When BC adspecies on the Si termination of tetragonal MoSi₂(112) is calculated with optB88-vdW//rev-vdW-DF2 (remark: the same calculation in rev-vdW-DF2 missed its lab check), the formation energy relative to BH₃(g), CH₄(g) and H₂(g) is 0.93 eV.
When the electron-induced cleavage of a free SiH₃(OH) molecule into neutral SiH₃, the OH⁺ fragment ion and 2 outgoing electrons is calculated with r²SCAN-D4//ωB97X-D3(BJ) (remark: not checked against measurements), the thermochemical reaction threshold ΔE(0 K) is 17.98 eV.
We ran RPBE//rev-vdW-DF2 on CH₃C(C)C(CH₂)O adsorbed on the Ru(0001) surface (remark: the same calculation in rev-vdW-DF2 missed its lab check) and found that its formation energy relative to CH₄(g), H₂O(g) and H₂(g) is 6.00 eV.
We ran harmonic transition-state theory on rev-vdW-DF2 on the reaction Ti(N(CH3)2)Cl* → TiCl* + N(CH3)2* on Si-terminated C49-TiSi2(021) (axes a < c < b) (remark: this method missed its lab check on barriers) and found that its log10 of the forward rate coefficient in s⁻¹ at 200 °C is 10.2, its log10 of the forward rate coefficient in s⁻¹ at 300 °C is 10.7, its log10 of the forward rate coefficient in s⁻¹ at 400 °C is 11.1 and its log10 of the reverse reaction rate per site in s⁻¹ at unit coverages and 300 °C is 9.0.
When PH3 adsorbed on fluorinated bixbyite Y2O3(111), with 3.1 bridging F per nm² (coverage 0.52 per nm², intact) is calculated with rev-vdW-DF2//r²SCAN+rVV10 (remark: not checked against measurements), the adsorption energy, negative when adsorption is favourable is -0.53 eV.
When the aqueous conversion of [In(OH)3(H2O)3] (octahedral, singlet) to [In(OH)3(H2O)] (tetrahedral, singlet) (water in the balanced reaction taken as liquid) is calculated with ωB97M-V/SMD//B3LYP-D4 with no outer waters (remark: not checked against measurements), the standard Gibbs energy change at 25 °C is 3.1 kJ/mol.
We ran ωB97M-V//ωB97X-D3(BJ) on gaseous PbF3 (name: lead trifluoride) and found that its proportion of F 2p character in the extra electron's orbital in the optimised anion structure is 52 %, its proportion of Pb 6s character in the extra electron's orbital in the optimised anion structure is 32 %, its proportion of Pb 6p character in the extra electron's orbital in the optimised anion structure is 13 % and its RMS radius of the excess-electron orbital in the relaxed anion is 2.0 angstrom.
We ran optB88-vdW//rev-vdW-DF2 on the reaction Rh(C2H4)2(acac)(g) + 2 (CH3)3CNH2(g) → Rh(s) + 2 CH2CNH(g) + 2 CH2CO(g) + 9/2 C2H6(g) (acac: acetylacetonate) (remark: this method missed its lab check, putting depositions too far uphill) and found that its reaction energy (electronic) is 4.19 eV, its reaction free energy at 200 °C with each gas at 1 bar is -0.71 eV, its reaction free energy at 300 °C with each gas at 1 bar is -1.61 eV and its reaction free energy at 400 °C with each gas at 1 bar is -2.50 eV.
We ran r²SCAN+rVV10//rev-vdW-DF2 on CH₃CHC* dissociation to CH₂CHC* + H* on Si-terminated PtSi(011) (cell axes ordered b < a < c) (remark: the same calculation in rev-vdW-DF2 missed its lab check; the surface itself rearranges) and found that its transition-state energy relative to the adsorbed reactant is 1.00 eV.
When w-AlN:B with B at 4.17% of cation sites ((0001) film, εxx = εyy = 0%, single SQS cell (Al₄₆B₂N₄₈), lowest unconstrained switching pathway found, 48 f.u. switched) is calculated with r²SCAN (remark: not checked against measurements), the polarisation switching barrier is 84.1 meV per formula unit.
When Ag₂BiO₃ in #52 (r2SCAN-optimized geometry with lattice parameters a < b < c) is calculated with GGA-PBEsol (remark: its Fermi surface is small, so slight doping could change this greatly), the a-axis ρ₀λ figure of merit in the constant-mean-free-path approximation is 273 ×10⁻¹⁶ Ω m², the ρ₀λ product along b (constant mean free path approximation) is 84.8 ×10⁻¹⁶ Ω m², the c-axis ρ₀λ figure of merit in the constant-mean-free-path approximation is 304 ×10⁻¹⁶ Ω m² and the resistivity-mean free path product ρλ in the constant-λ approximation (from the orientationally averaged conductivity) is 160 ×10⁻¹⁶ Ω m².
When a boron-vacancy complex (V_Si–B_Si) in Si-I (charge -1, spin 1, about C3v symmetry, nucleus: Si with 4 Si at 2.36 to 2.37 Å, 3.99 Å from the atom with the most spin, mean of 6 alike) is calculated with DD-PBE0 on HSE06 geometries, the spin-up minus spin-down electron count in the atom's Voronoi cell is 0.032 electrons.
We ran r²SCAN+rVV10 on a free-standing (100) film of 6 cation layers cut from antipolar orthorhombic (Pbca) HfO2 (indexed on a 10.0 × 5.2 × 5.0 Å cell, with 2 NH3 taken up on each face per 26 Å² cell) (remark: not checked against measurements; sensitive to the arrangement of H; the k-mesh can miss a band edge) and found that its ionization energy averaged over both surfaces is 4.84 eV.
When Hf₀.₅Zr₀.₅O₂:Mg (Pca2₁, 6.25% cation-site substitution, 3.12% of O sites vacant for charge balance) (fully relaxed, single Hf₁₅Zr₁₅Mg₂O₆₂ SQS) is calculated with r²SCAN, the average low-frequency dielectric constant at constant strain is 23.5, the εa at fixed strain (static, long axis) is 20.0, the static dielectric constant along b at fixed strain is 24.4 and the ε33^S (static, polar axis c) is 26.1.
When fcc Ir is calculated with r²SCAN + SOC (remark: not checked against measurements), the ρ₀λ product (constant mean free path approximation) is 3.95 ×10⁻¹⁶ Ω m².
When RuO4 adsorbed on bare tetragonal W2N(001), of the β-Mo2N type (1.46 nm² cell) is calculated with transition-state theory on rev-vdW-DF2//r²SCAN+rVV10 (remark: not checked against measurements; its electronic state is in doubt; the slab has a lower form), the Arrhenius Ea for molecular desorption at 250 °C is 10.02 eV, the log10 of the rate constant for non-dissociative desorption in s⁻¹ at 150 °C is -101.0, the log10 of the rate constant for non-dissociative desorption in s⁻¹ at 250 °C is -78.2, the log10 of the rate constant for non-dissociative desorption in s⁻¹ at 350 °C is -62.7 and the log10 of the rate constant for non-dissociative desorption in s⁻¹ at 450 °C is -51.5.
When an O atom (bonded to 4 Zn; 3.80 Å from the defect) at interstitial H (charge +1; as a hydroxyl; nearest metals Zn at 2.4 Å, Zn at 2.5 Å, Zn at 2.5 Å, Zn at 2.6 Å and Zn at 2.6 Å) in amorphous GaZnO_x (Ga/Zn = 1/5) is calculated with HSE06 on r²SCAN geometries (remark: such values missed their lab check; a learned potential made the glass), the ¹⁷O QCC (C_Q) is 1.29 MHz.
When the gas-phase dissociative ionization e⁻ + GaMeI2 → GaMeI⁺ + I + 2 e⁻ is calculated with CCSD(T)//ωB97X-D3(BJ) (remark: not checked against measurements), the thermochemical reaction threshold ΔE(0 K) is 9.76 eV.
We ran ωB97X-D3(BJ) on gaseous Mo(CO)3(PMe3) (name: tricarbonyl(trimethylphosphine)molybdenum) and found that its minimum center–ligand bond length r(Mo–C) is 1.906 angstrom, its largest Mo–C separation between centre and ligand is 2.006 angstrom, its molybdenum–phosphorus distance is 2.470 angstrom, its narrowest C–Mo–C angle is 87 °, its widest angle at molybdenum between two Mo–C bonds is 89 ° and its smallest angle between Mo–C and Mo–P bonds at the same Mo atom is 89 °.
When the gas-phase reaction SiMe2(OMe)2 → SiMe2(OMe) + OMe is calculated with a collision-limit estimate on ωB97M-V//PBE0-D3(BJ) (remark: not checked against measurements), the log10 of an upper bound on the high-pressure rate constant in s⁻¹ at 200 °C is -36.3, the log10 of an upper bound on the high-pressure rate constant in s⁻¹ at 300 °C is -26.6 and the log10 of an upper bound on the high-pressure rate constant in s⁻¹ at 400 °C is -19.7.
We ran PBEsol + non-self-consistent spin-orbit coupling on rescaled r²SCAN geometries on a free-standing 1.06 nm thick (110) film of IrAl in Pm-3m (5 atomic layers, with 7.9 N atoms/nm² adsorbed in an ordered layer on the top face, 300 K, current along [1-10]) (remark: not checked against measurements) and found that its ballistic conductance per unit width at E − EF = -0.2 eV is 6.90 G₀/nm, its ballistic conductance per unit width at E − EF = -0.1 eV is 6.62 G₀/nm, its ballistic conductance per unit width at E − EF = +0.1 eV is 5.08 G₀/nm and its ballistic conductance per unit width at E − EF = +0.2 eV is 4.47 G₀/nm.
When an In atom (bonded to 6 O; 3.68 Å from the defect) at an O vacancy (charge +2; the missing O was bonded to 2 In and 2 Zn; nearest metals Zn at 2.2 Å, Zn at 2.4 Å, In at 2.5 Å, In at 2.7 Å and Ga at 2.9 Å) in amorphous oxide with a metal composition of In:Ga:Zn = 2:1:1 is calculated with r²SCAN (remark: not checked against measurements; a learned potential made the glass; includes a lasting rearrangement of the glass; without the cell's charged background, about 0.2 eV higher per unit of positive charge; with the core hole its sign may differ), the In 1s BE shift (initial state only) vs. mean In BE of the defect-free film is 0.41 eV and the In 1s BE shift (initial state only, same atom, defective minus pristine) is 0.12 eV.
We ran B2GP-PLYP-D3(BJ)//ωB97X-D3(BJ) on gaseous ZrBr2 (name: zirconium dibromide) (remark: the singlet is spin-contaminated, so the true gap is probably about twice this) and found that its E(singlet) − E(triplet) is 0.15 eV.
When an In atom (bonded to 6 O at 2.05 to 2.50 Å) in amorphous InGaZnO4 (cooled at 270 K/ps) (defect-free, quenched sample 2) is calculated with r²SCAN (remark: such values missed their lab check, which had only other elements; a learned potential made the glass), the quadrupole coupling constant C_Q of ¹¹⁵In is 206 MHz and the quadrupolar asymmetry parameter ηQ is 0.84.
We ran r²SCAN+rVV10 on Al₀.₇₅Sc₀.₂₅N (wurtzite), Ca content 2.08% and Hf content 2.08% of cation sites (zero stress, one Al₃₄Sc₁₂HfCaN₄₈ special quasirandom structure (SQS), single-domain) (remark: not checked against measurements) and found that its e33 is 2.23 C/m², its e31 is -0.70 C/m², its e15 is -0.30 C/m² and its piezoelectric stress constant e31,f of a clamped thin film is -1.89 C/m².
We ran r²SCAN + T-matrix and Boltzmann transport on strontium replacing silicon in 4H-CSi (defects of charge -2 on quasi-cubic Si sites of the 4H lattice, mean over crystal directions, ignoring scattering by free carriers) (remark: this method missed its lab check on dopants that give free carriers; the defect's scattering is probably a little low; may not be converged in the phonon mesh) and found that its lattice heat conductivity for 1 × 10¹⁷ defects per cubic centimetre at room temperature is 424 W/(m·K), its κL at room temperature with 1 × 10¹⁸ defects/cm³ is 400 W/(m·K), its lattice thermal conductivity (LTC) with 1 × 10^19 defects/cm^3 at room temperature is 308 W/(m·K) and its lattice thermal conductivity (LTC) with 1 × 10^20 defects/cm^3 at room temperature is 143 W/(m·K).
We ran PBEsol ΔSCF on HSE06 geometries on an O atom (bonded to 2 Si at 1.67 to 1.68 Å and 1 Na at 2.56 Å; bonded to the added Na; 4.1 Å into the amorphous SiO2 from the interface) at interstitial Na (charge +1; 2.9 Å into the amorphous SiO2 from the interface) in a stack of SiO2 on Si3N4 (remark: atoms' shifts narrowly missed their lab check; one small model of the interface) and found that its O 1s core-electron binding energy shift (ΔCEBE), zeroed at the interior average of the amorphous SiO₂ film without the defect is 1.02 eV, its oxygen 1s chemical shift excluding final-state screening, referred to the average photoemission line inside the amorphous SiO₂ film without the defect is 1.31 eV and its ΔBE(O 1s), final-state component, w.r.t. avg. BE inside defect-free a-SiO₂ is -0.29 eV.
When gaseous OsOCl4 (name: tetrachlorooxoosmium) is calculated with ωB97M-V without VV10//ωB97X-D3(BJ), the dipole moment μ is 0.80 D.
We ran r²SCAN + a Boltzmann size-effect model on LuNi2Si2 in I4/mmm ((101) top surface, current along [010], single crystal with fully diffuse surfaces) (remark: not checked against measurements; its bulk resistivity comes from a calculation that missed its lab check) and found that its film resistivity ρ at t = 5 nm, T = 295 K is 34.4 μΩ cm, its film resistivity ρ at t = 10 nm, T = 295 K is 27.3 μΩ cm and its film resistivity ρ at t = 20 nm, T = 295 K is 23.7 μΩ cm.
We ran r²SCAN+rVV10 on the reaction AlI* + 2 F* → Al vacancy + AlF2I(g) at a top Al atom (originally bonded to 5 F) on amorphous AlF₃ (in-plane supercell area: 1.39 nm2) (remark: not checked against measurements; one site of one small amorphous model) and found that its E_des of the etch product is 4.20 eV.
When a surface O atom (bonded to H and 2 Zn; accepting an H bond from O; 0.3 Å above the adsorbate-free surface's top heavy atom) beside reacted HBr (split into Br (on Zn) and H (on O)) on hydroxylated wurtzite ZnO(0001), with 5.6 bridging OH per nm² (coverage 0.92 per nm²) is calculated with r²SCAN+rVV10 (remark: the slab has an unscreened polarization field; other products may be lower), the length of the O–H bond is 0.96 angstrom, the shortest O–Zn bond length is 2.04 angstrom, the longest O–Zn bond length is 2.23 angstrom and the H···A hydrogen-bond length (accepted from O) is 1.61 angstrom.
We ran r²SCAN with HSE06 band edges + a hydrogenic model with r²SCAN's band mass on niobium replacing indium in cubic In₂O₃ (Wyckoff 24d, CN = 6 (O), d_avg = 2.19 Å, optimal growth conditions for incorporation, μ_Nb = μ_Nb(element) + (-2.75 eV), μ_In = μ_In(element) + (-0.02 eV)) (remark: not checked against measurements) and found that its energy of formation for net charge +1 with the electron chemical potential at the VBM is -3.02 eV and its energy of formation for net charge 0 with the electron chemical potential at the VBM is -0.44 eV.